* L12 Ni₃Fe [Pm3̄m, #221]: MEAM (force field) energy per atom referenced to the R3̄m structure -84.59 meV atom⁻¹
* CdCl₂ [Fm3̄m, #225]: PBE+D3 (remark: doubtful: it includes the strain energy of another functional's geometry) energy per atom referenced to the R3̄m structure 213.6 meV atom⁻¹
* CuCl2 [Fm-3m]: PET-OMat-S (machine-learned potential) (remark: doubtful: it includes the strain energy of another functional's geometry) energy per atom referenced to the R3̄m structure 395.9 meV atom⁻¹
* rock-salt SiC [Fm3̄m, #225]: LDA (remark: doubtful: it includes the strain energy of another functional's geometry) energy per atom referenced to the R3̄m structure 330.7 meV atom⁻¹